DFT results

With HSE06 ΔSCF on r2SCAN+rVV10 geometries, we obtain for a C atom (in C10H14IrO4; bonded to H and 2 C; C-C 1.40 to 1.42 Å) of the adsorbed product of the step O-H* + Ir(acac)3 → O-Ir(acac)2* + Hacac on hydroxylated α-Al2O3(0001) (15.3 bridging OH/nm²) (adsorption density 0.73 nm⁻²) (remark: its lab check passed, but had no case like this; the product may have lower forms) a C 1s BE (vs. E_vac of the adsorbate-free surface, one-point calibration to experiment) of 287.66 eV.
Calculations on the removal of one surface atom as Rh(g) on S/Rh(100) with 0.9 S atoms nm⁻² adsorbed on the originally clean surface (periodic surface cell, 1.15 nm² in area) with r2SCAN+rVV10 (remark: not checked against measurements; an upper bound; its electronic state is in doubt) yield a lowest removal energy found among the sites, with any ligands supplied by the surface of 6.75 eV.
With optB88-vdW//rev-vdW-DF2, we obtain for the breakdown of surface-bound SiH3SiH2SiH2 to adsorbed SiH2SiH2 and SiH3 fragments on (010)-oriented ScSi (Sc/Si surface termination, unit cell edges c < a < b) (remark: the same calculation in rev-vdW-DF2 missed its lab check; an adsorbate has partly split) a barrier height from the adsorbed reactant to the transition state of 0.43 eV.
With HSE06 (relaxed in HSE06) + transition-state theory with r2SCAN prefactors, we obtain for interstitial H in amorphous Ga-Zn oxide (Ga:Zn = 1:2) (156-atom sample no. 3) (remark: a learned potential made the glass; the activation energy is too high, to judge by measurements) a lg(D / cm² s⁻¹) at 100 °C, Fermi level at EC, with trapping at charge -1 of -18.1.